H diffusion along the Σ13 (431)[1̄11] STGB in bcc Mo by r2SCAN meta-GGA (remark: this method missed its lab check) -> energy difference between substitutional H and the most stable state of H there 1.47 eV, ΔE(H_i) relative to the most stable H state there 0.00 eV
H diffusion along the coincidence interface of W(001) with TiN(001), commensurate 8:9 interface supercell, rotated 45°, TiN strained -0.2%/-0.2% by r2SCAN meta-GGA (remark: this method missed its lab check; an idealized interface) -> energy difference between substitutional H and the most stable state of H there 0.09 eV, ΔE(H_i) relative to the most stable H state there 0.00 eV
H migration along the Σ5 (310)[001] symmetric tilt grain boundary in fcc Ir by DFT (PBEsol) (remark: the same calculation in r2SCAN missed its lab check) -> energy difference between substitutional H and the most stable state of H there 1.21 eV, ΔE(H_i) relative to the most stable H state there 0.00 eV